compound & case & method & remark & result \\
\hline
low-cristobalite SiO$_2$(101) (NH$_2$ coverage: 4.9 nm⁻²) & band of the scissor of NH2 bonded to Si (7 modes per cell) at the reacting site before the step N-H* + HfCl4 → N-HfCl3* + HCl, cell covering 1.6 square nanometres & DFT (PBEsol) & not checked against measurements; one of several forms of this termination; rough, from few k-points & infrared band strength per cell, summed over the two in-plane axes 57 km/mol \\
amorphous phase of In-Ga-Zn-O with 4:2:3 cation stoichiometry & O atom (bonded to 3 In and 1 Zn; 3.24 Å from the defect) at interstitial H (charge +1; as a hydroxyl; nearest metals Zn at 2.3 Å, In at 2.4 Å, Ga at 2.5 Å, Zn at 2.7 Å and In at 3.0 Å) & HSE06 on r2SCAN geometries & such values missed their lab check; a learned potential made the glass; includes a lasting rearrangement of the glass & oxygen-17 quadrupolar coupling C_Q 2.72 MHz \\
Cl substituting for Si at the B20 CoSi(001)/Ti-terminated TiN(111) coincidence interface & on the highest-compression Si site, 1 solute per 1.15 nm², 6:15 surface-cell ratio, 0° in-plane rotation, TiN under 1.5% and -2.4% strain & DFT (r2SCAN) & not checked against measurements; an idealized interface, with no sites tried inside the TiN; may not be fully relaxed; the host has moments that may be an artifact; the interface was relaxed in a higher electronic state & ΔE$_{seg}$ from a substitutional site in bulk CoSi (negative = attractive) -0.44 eV \\
amorphous In-Ga-O (In:Ga = 2:1) & - & DD-PBE0 & a learned potential made the glass; larger cells give narrower gaps & calculated gap measured between the tail states 3.22 eV \\